Simulation summary

At the r²SCAN level, AlCa2Li [Fm-3m, cubic] shows a phonon-limited resistivity at 300 K of 56 μΩ cm. At the an optimally tuned hybrid (PBE-based, with a spin-orbit correction) level, NbAgO3 [R-3, rhombohedral] shows a theoretical excess of the least direct gap over the band gap, by the optimally tuned hybrid of 0.09 eV.